monoclinic V2O5 (vanadium(V) oxide) (Cc) by PBEsol => mean distance from V to its nearest neighbour 1.632 Å
monoclinic NbV3S10 (Pm) by r2SCAN+D3(BJ) => mean distance from V to its nearest neighbour 2.023 Å, mean distance from Nb to its nearest neighbour 2.173 Å